{"formula": "4H-SiC", "sg": "P63mc", "case": "Sc-Al pair (Sc(Si)–Al(Si))", "xc": "HSE06", "acceptor ionization energy (0/−) [eV]": 0.35, "(0/−) CTL below the CBM [eV]": 2.79, "(−/2−) CTL above the VBM [eV]": 1.12, "(−/2−) CTL below the CBM [eV]": 2.02}
{"formula": "Cr0.75Ta0.25B2", "sg": "P6/mmm", "case": "random solid solution", "xc": "r2SCAN", "average nearest-neighbor distance d(Cr–B) [angstrom]": 2.34, "average nearest-neighbor distance d(Ta–B) [angstrom]": 2.38}
{"formula": "Sr4Mg3Ag", "sg": "P4/mmm", "case": "(100) surface, ending in Mg3Ag over 4 Sr", "xc": "r2SCAN", "vacuum work function [eV]": 3.4}
{"formula": "kesterite Ag2ZnSnS4", "case": "substitutional Al impurity at the Sn site (Al(Sn))", "xc": "r2SCAN with HSE06 band edges", "acceptor ionization energy (0/−) [eV]": 0.08, "(0/−) CTL below the CBM [eV]": 1.55}
{"formula": "antifluorite Ca2Ge", "case": "native Ca interstitial (Ca(i))", "xc": "r2SCAN with HSE06 band edges", "remark": "further charges may be stable", "(2+/+) CTL above the VBM [eV]": 0.93, "(2+/+) CTL below the CBM [eV]": 0.10, "(+/0) CTL above the VBM [eV]": 1.01, "donor ionization energy (+/0) [eV]": 0.02}
{"formula": "orthorhombic BaNi2Si", "sg": "Pmmn", "case": "(001) slab, top layer Ba, then Ni2Si", "xc": "r2SCAN", "surface energy per unit area [J m⁻²]": 0.5}
{"formula": "zincblende ZnSe", "case": "C(i) migration, neutral, unpaired electrons: 2", "xc": "r2SCAN", "remark": "If the spin changes on the way, to 0 unpaired electrons, the barrier in r2SCAN could be as low as 0.99 eV; If the spin changes on the way, to 0 unpaired electrons, the barrier in HSE06 could be as low as 0.88 eV; In r2SCAN, in the smaller cell, this record's own spin lies at only 0.86 eV at the highest saddle of the path with 0 unpaired electrons; this method missed its lab check", "barrier to long-range migration in 3D [eV]": 1.39}
{"formula": "hafnon (HfSiO4)", "case": "(100) slab, top layer O, then HfSiO2", "xc": "r2SCAN", "energy of filled surface states above the top of the valence band [eV]": 0.49, "lowest empty surface level below the bottom of the conduction band [eV]": 0.30, "azimuthally averaged tensile surface stress [N/m]": 2.9}
{"formula": "face-centered cubic Rh", "case": "isolated Ga impurity", "xc": "r2SCAN", "remark": "it replaces Rh", "dissolution energy from the elemental solute [eV]": -1.24, "heat of solution ΔH_sol at the solubility limit [eV]": 0.22, "solute misfit volume [Å³ per solute atom]": 0.2, "strongest solute–vacancy binding energy among neighboring sites [eV]": 0.00}
{"formula": "Tl2CeP2S7", "sg": "P21/c", "case": "(001) surface, ending in TlS over P", "xc": "r2SCAN+rVV10", "surface energy per unit area [J m⁻²]": 0.6}
{"formula": "B19 MoIr", "sg": "Pmma", "case": "(001) slab, top layer Ir, then Mo", "xc": "r2SCAN", "azimuthally averaged tensile surface stress [N/m]": 3.7}
{"formula": "chalcopyrite AgInS2", "sg": "I-42d", "case": "S on the In site (S(In))", "xc": "r2SCAN with HSE06 band edges", "ZPL (h⁺ capture at q = -1) [eV]": 0.91, "reorganization energy for hole capture by the q = -1 defect [eV]": 0.20, "mean energy of the phonons coupled to hole capture by a centre of charge -1 [meV]": 23, "lower bound on the Huang–Rhys factor S for hole capture in charge state -1": 8.6, "classical NMP hole-capture barrier (initial charge state -1) [eV]": 0.65, "peak photon energy emitted if hole capture by the -1 charge state is radiative [eV]": 0.71}